* La$_{2}$PdNiSn$_{2}$ (P-6m2): DFT (PBEsol) (remark: without LO-TO splitting) highest zone-center phonon 188 cm-1
* Hg2Zn4SSe5 (Cm): PET-MAD-S 1.6 (machine-learned potential) (remark: without LO-TO splitting) highest zone-center phonon 294 cm-1
* Mg$_{2}$Zn$_{4}$Se$_{5}$Te (Cm): PET-OMAD-S (machine-learned potential) (remark: without LO-TO splitting) highest zone-center phonon 304 cm-1
* Ba$_{2}$ZrO$_{2}$Se$_{2}$ (I4/mmm): SevenNet-0 (machine-learned potential) (remark: without LO-TO splitting) highest zone-center phonon 281 cm-1
* NpAu2Ge2 (I4/mmm): DFT (PBEsol) (remark: not the ground state; without LO-TO splitting) highest zone-center phonon 284 cm-1
* Nb6FeRh (Pm-3): DFT (PBEsol) (remark: without LO-TO splitting) highest zone-center phonon 313 cm-1
* Li2InAsI6 (R-3): MACE-MPA-0 (machine-learned potential) (remark: without LO-TO splitting) highest zone-center phonon 217 cm-1
* Ca3LaPd4 (P4/mmm): DFT (PBEsol) (remark: without LO-TO splitting) highest zone-center phonon 242 cm-1
* Zr2Ru6C (Fm-3m): DFT (PBEsol) (remark: without LO-TO splitting) highest zone-center phonon 575 cm-1
* K$_{2}$Ba$_{2}$SbBi (P4mm): DFT (LDA) (remark: without LO-TO splitting) highest zone-center phonon 125 cm-1
* ScTi$_{4}$In$_{5}$ (P4/mmm): PET-OMat-S (machine-learned potential) (remark: without LO-TO splitting) highest zone-center phonon 227 cm-1
* RbNa$_{2}$Bi (Cmcm): DFT (PBEsol) (remark: without LO-TO splitting) highest zone-center phonon 178 cm-1